First-principles data

Calculations on Mo_Cr in CrO4Sc (No. 63) (1 in 6) with r2SCAN yield a cell parameter a of 5.678 Å, a cell length b of 8.400 Å, a lattice parameter c of 6.547 Å, an average nearest-neighbor distance at the 4-coordinate dopant site of 1.767 Å and a ΔV_atom/V_atom of 0.697 %.

With HSE06, we obtain for the (10-10) Cu2Ni surface (No. 164) (10.8 Å film) a theoretical band gap Eg of 0.00 eV.

Calculations on the (110) FeMn4Ni4Pt surface (No. 83) (4.7 Å film) with PBEsol+SOC yield a density of states within about 0.2 eV of the Fermi energy of 0.611 states/eV per atom, a maximum spin magnetic moment on a single atom of 3.878 Bohr magnetons and a magnitude of the largest atomic orbital magnetic moment of 0.052 Bohr magnetons.

With PBEsol+D3(BJ), we obtain for the (100) surface of BaH2TeO2F4 (Pmn21) (8.2 Å film) a VBM depth below vacuum of 6.97 eV.

Calculations on Rh_Pt in Al3CuNi3Pt (No. 99) (1 in 4) with HSE06 (remark: doubtful: it includes the strain energy of another functional's geometry) yield a substitution energy of 0.06 eV.

With HSE06, we obtain for the (10-10) tin(II) bromide surface (No. 176) (14.3 Å film) a CBM depth below vacuum of 3.41 eV.

With HSE06, we obtain for a neutral Ga-on-Y antisite in Y2PtCu4Ga3 (P-4m2) (30-atom cell, from the pure elements) (remark: doubtful: it includes the strain energy of another functional's geometry) a ΔEf of 2.80 eV.

Calculations on V_Se^0 (next to 3 Bi and 2 Sb) in a sheet of Bi2S3Sb2Se3 (30-atom cell) with HSE06 yield a separation of the outermost nuclei along the surface normal of 5.226 Å, an average nearest-neighbor outward relaxation at the defect site of -0.060 Å and a maximum host-atom displacement of 0.259 Å.

With r2SCAN, we obtain for Co_Ru in Ca2Ge2NiRu (No. 115) (1 in 4) a substitution energy of 0.30 eV.

Calculations on S_Ge^0 in Ge2SSe3Y6 (No. 2) (36-atom cell, from the pure elements) with r2SCAN yield a ΔEf of -2.12 eV.

With r2SCAN, we obtain for a neutral Ra interstitial in RaCoTeO6 (P312) (27-atom cell, from the pure elements) a ΔEf of -3.02 eV.

With PBEsol, we obtain for the (001) samarium oxyfluoride surface (No. 62) (10.2 Å film) a specific surface energy of 0.80 J m⁻².

Calculations on GaIn4MgO8 (No. 160) with r2SCAN yield a 589 nm reflectivity of 3.205 %, a real refractive index (589 nm) of 1.167, an extinction coefficient k at 589 nm of 0.356, a real refractive index (193 nm) of 2.026 and an extinction coefficient k at 193 nm of 0.599.

Calculations on MgTe4Zn3 (No. 156) with GAM (remark: doubtful: it includes the strain energy of another functional's geometry) yield a formation enthalpy of -0.33 eV/atom.

With PBEsol, we obtain for the (100) surface of Sr2ScO3F (P4/nmm) (10.1 Å film) a specific surface energy of 0.81 J m⁻².

With PBEsol+DMFT, we obtain for Bi4Fe8SO17 (Pm) (remark: not the ground state) a largest paramagnetic-state d-shell local moment at long times of 4.726 Bohr magnetons and a largest equal-time local magnetic moment of any d shell of 4.751 Bohr magnetons.